DFT results

tetragonal rutile SnO2 (temperature: 300) was studied in Boltzmann equation in r2SCAN, where its κ_l,avg at T = 300 K (r²SCAN) equals 46.1 W/m-K, its lattice thermal conductivity along the least conductive direction at 300 K (BTE, r2SCAN) equals 39.26 W/m-K, its r2SCAN Boltzmann-transport lattice thermal conductivity anisotropy (highest/lowest direction) at 300 K equals 1.52, its mean phonon Γ/ω at 300 K (r2SCAN BTE) equals 0.67 % and its relative coherence contribution to the lattice thermal conductivity at 300 K (BTE, r2SCAN) equals 0.33 %. Experiment gives it a thermal conductivity of 0.295 W/(cm K) (ceramic, 314.6 K, 98 wt% SnO2, bulk density 6.62 g/cm3).
Within Boltzmann equation in r2SCAN, magnesium beryllium chloride (MgBe2Cl6) (Pbcn) (temperature: 300) is found to have a κ_l,avg at T = 300 K (r²SCAN) of 0.91 W/m-K, a lattice thermal conductivity along the least conductive direction at 300 K (BTE, r2SCAN) of 0.73 W/m-K, a r2SCAN Boltzmann-transport lattice thermal conductivity anisotropy (highest/lowest direction) at 300 K of 1.60, a mean phonon Γ/ω at 300 K (r2SCAN BTE) of 4.98 % and a relative coherence contribution to the lattice thermal conductivity at 300 K (BTE, r2SCAN) of 40.13 %.
Within Boltzmann equation in r2SCAN, calcium aluminum carbide (CaAl2C2) (P-3m1) (temperature: 300) is found to have a κ_l,avg at T = 300 K (r²SCAN) of 29.0 W/m-K, a lattice thermal conductivity along the least conductive direction at 300 K (BTE, r2SCAN) of 19.19 W/m-K, a r2SCAN Boltzmann-transport lattice thermal conductivity anisotropy (highest/lowest direction) at 300 K of 1.77, a mean phonon Γ/ω at 300 K (r2SCAN BTE) of 0.74 % and a relative coherence contribution to the lattice thermal conductivity at 300 K (BTE, r2SCAN) of 0.48 %.
Within Boltzmann equation in r2SCAN, CuBe2BS4 (I-42m) (temperature: 300) is found to have a κ_l,avg at T = 300 K (r²SCAN) of 21.7 W/m-K, a lattice thermal conductivity along the least conductive direction at 300 K (BTE, r2SCAN) of 21.33 W/m-K, a r2SCAN Boltzmann-transport lattice thermal conductivity anisotropy (highest/lowest direction) at 300 K of 1.06, a mean phonon Γ/ω at 300 K (r2SCAN BTE) of 0.83 % and a relative coherence contribution to the lattice thermal conductivity at 300 K (BTE, r2SCAN) of 0.87 %.
Within Boltzmann equation in r2SCAN, mercury beryllium selenide (HgBeSe2) (I-42d) (temperature: 300) is found to have a κ_l,avg at T = 300 K (r²SCAN) of 1.5 W/m-K, a lattice thermal conductivity along the least conductive direction at 300 K (BTE, r2SCAN) of 1.42 W/m-K, a r2SCAN Boltzmann-transport lattice thermal conductivity anisotropy (highest/lowest direction) at 300 K of 1.09, a mean phonon Γ/ω at 300 K (r2SCAN BTE) of 3.20 % and a relative coherence contribution to the lattice thermal conductivity at 300 K (BTE, r2SCAN) of 8.37 %.
BeAlB (F-43m) (temperature: 300) was studied in Boltzmann equation in r2SCAN (remark: without scattering by electrons), where its κ_l,avg at T = 300 K (r²SCAN) equals 28.9 W/m-K, its lattice thermal conductivity along the least conductive direction at 300 K (BTE, r2SCAN) equals 28.91 W/m-K and its r2SCAN Boltzmann-transport lattice thermal conductivity anisotropy (highest/lowest direction) at 300 K equals 1.00.
Within Boltzmann equation in r2SCAN, half-Heusler TiNiGe (F-43m) (temperature: 300) is found to have a κ_l,avg at T = 300 K (r²SCAN) of 26.2 W/m-K, a lattice thermal conductivity along the least conductive direction at 300 K (BTE, r2SCAN) of 26.16 W/m-K, a r2SCAN Boltzmann-transport lattice thermal conductivity anisotropy (highest/lowest direction) at 300 K of 1.00, a mean phonon Γ/ω at 300 K (r2SCAN BTE) of 0.30 % and a relative coherence contribution to the lattice thermal conductivity at 300 K (BTE, r2SCAN) of 0.32 %.
Si3Te5Se (P2_1/c) (temperature: 300) was studied in Boltzmann equation in r2SCAN, where its κ_l,avg at T = 300 K (r²SCAN) equals 0.83 W/m-K, its lattice thermal conductivity along the least conductive direction at 300 K (BTE, r2SCAN) equals 0.59 W/m-K, its r2SCAN Boltzmann-transport lattice thermal conductivity anisotropy (highest/lowest direction) at 300 K equals 1.64, its mean phonon Γ/ω at 300 K (r2SCAN BTE) equals 1.01 % and its relative coherence contribution to the lattice thermal conductivity at 300 K (BTE, r2SCAN) equals 13.65 %.